- Ni8MgY3 (R3m, rhombohedral): DFT (r2SCAN) unscreened Drude plasma energy 2.79 eV, lowest bare plasma energy over all polarisations 2.72 eV, energy of the lowest-lying plasmon 11.68 eV, Q_LSP (−ε′/ε″) at 633 nm 0.32, opaque-surface solar absorptance α_sol 38 %, VLT (10 nm film) 25 %